Simulation summary

formula, space group, functional, remark, result
CuInMo2O8, C2/c, HSE06 + SOC, -, undoped Seebeck coefficient with scattering by density of states (600 K) -614 μV/K; undoped Seebeck coefficient with scattering by density of states (900 K) -416 μV/K
TaSiAs, P4/nmm, r2SCAN + SOC, "The undoped crystal's own electrons and holes change the coefficient by 10 μV/K or more up to 10²¹ per cm³ at 300 K, up to 10²¹ at 600 K and up to 10²¹ at 900 K, and the second set's often at heavier doping and lower temperature too. Those values hang on the overlap, and on giving electrons and holes the same relaxation time. r2SCAN can close a real gap. HSE06 gives these bands no gap", undoped Seebeck coefficient with scattering by density of states (300 K) -3 μV/K; undoped Seebeck coefficient with scattering by density of states (600 K) -4 μV/K; undoped Seebeck coefficient with scattering by density of states (900 K) -2 μV/K